{"formula": "W2Mo", "sg": "Cmme", "case": "+3.6% biaxial strain in the (001) plane", "xc": "r²SCAN", "D(E) averaged from about 0.2 eV below to about 0.2 eV above E_F [states/eV per atom]": 0.467, "ΔE vs. the undeformed cell [meV/atom]": 61.84, "mean in-plane stress σ_∥ (positive = tensile) [GPa]": 16.26}
{"formula": "L12 TaIr3", "sg": "Pm-3m", "case": "+2.25% biaxial strain in the (001) plane", "xc": "PBEsol", "D(E) averaged from about 0.2 eV below to about 0.2 eV above E_F [states/eV per atom]": 0.393, "average Fermi velocity [10⁵ m/s]": 5.867, "ΔE vs. the undeformed cell [meV/atom]": 26.22, "mean in-plane stress σ_∥ (positive = tensile) [GPa]": 12.50}
{"formula": "SrEuP2", "sg": "P-62m", "xc": "PBE+U", "maximum atom-resolved spin moment [μB]": 6.720}
{"formula": "BiNbC2", "sg": "R3m", "xc": "PBE+D3(BJ)", "D_calc [g/cm3]": 7.377, "average distance from each atom to its closest neighbor [Å]": 2.121, "lattice constant a [Å]": 3.463, "cell parameter along the c axis [Å]": 21.19, "mean Nb-site bond distance (CN = 4) [Å]": 2.059}
{"formula": "Mo3S4Se2", "case": "2D form", "xc": "LDA", "remark": "doubtful", "harmonic mean of the directional hole effective masses [mₑ]": 0.620}
{"formula": "La3Co2", "sg": "R-3", "xc": "PBEsol", "enthalpy of formation [eV atom⁻¹]": 0.0}
{"formula": "ordered InP0.875As0.125", "sg": "Cm", "xc": "LDA", "theoretical minimum vertical band gap [eV]": 0.226}
{"formula": "Cu2CdHfO4", "sg": "P4mm", "xc": "rVV10", "average volume per atom [Å3/atom]": 13}